DFT results

AgIn (space group C2/m) | DFT (r2SCAN) | bare conduction-electron plasma energy E_p 7.67 eV | lowest of the three principal unscreened plasma energies 7.39 eV | lowest plasmon energy 10.16 eV | −ε_1/ε_2 at 633 nm 1.1 | percentage of solar radiation absorbed by an opaque slab 21 % | visible transmittance T_vis at a film thickness of 10 nm 18 %